H-decorated O vacancy near the interface of amorphous Al<sub>2</sub>O<sub>3</sub> on amorphous In<sub>3</sub>GaZn<sub>2</sub>O<sub>8</sub>, 1.3 Å from interface 1 on the amorphous In<sub>3</sub>GaZn<sub>2</sub>O<sub>8</sub> side
functional: DFT-HSE06
remark: one site in one model; shallow levels aren't counted; the passivant doesn't stay bonded at the defect; includes a wider rearrangement of the stack
thermodynamically stable charge state for all Fermi levels in the gap of amorphous In<sub>3</sub>GaZn<sub>2</sub>O<sub>8</sub>: 3 e

V_O with 2 added H near the a-HfO<sub>2</sub>/a-In<sub>3</sub>GaZn<sub>2</sub>O<sub>8</sub> interface, 0.1 Å from interface 1 on the amorphous HfO<sub>2</sub> side
functional: DFT-r2SCAN
remark: one site in one model; shallow levels aren't counted; the passivant doesn't stay bonded at the defect; a nearby site is lower; a lower state of another sort isn't counted
thermodynamically stable charge state for all Fermi levels in the gap of amorphous In<sub>3</sub>GaZn<sub>2</sub>O<sub>8</sub>: 4 e